Calculated properties

[HSE12] orthorhombic YURh4B4C2 (space group Cmmm): net magnetic moment = 0.2 μB per atom
[r²SCAN] orthorhombic Pt5Ni(010) surface (space group Cmmm), 5.8 Å thick film: net magnetic moment = 0.4 μB per atom
[PBEsol] monoclinic FePt(100) surface (space group C2/m), 8.6 Å thick film: net magnetic moment = 1.7 μB per atom
[HSE06+D3(BJ)] CrI3 (space group R-3): net magnetic moment = 0.8 μB per atom [measured: saturation moment per atom 0.775 μB (BiI3 type)]
[PBEsol] NbCo8 (space group Immm): net magnetic moment = 1.1 μB per atom
[PBEsol] trigonal LaEu2Al6Ge6 (space group P-31m): net magnetic moment = 0.9 μB per atom
[TASK] tetragonal Fe2PdNi2(100) surface (space group P4/mbm), 10.1 Å thick film: net magnetic moment = 1.7 μB per atom
[BEEF-vdW] monoclinic NiFe2Se4 (space group C2/m): net magnetic moment = 0.6 μB per atom
[HSE06] tetragonal Fe2ZnAl(100) surface (space group I-4m2), 5.4 Å thick film: net magnetic moment = 1.5 μB per atom
[LDA] monoclinic SrAgVTe3 (space group P21/m): net magnetic moment = 0.3 μB per atom
[PBEsol] rock salt UAs: net magnetic moment = 1.1 μB per atom
[PBEsol] MnFe2PdNi2 (space group P4/mmm), (110) surface, 5.5 Å film: net magnetic moment = 1.9 μB per atom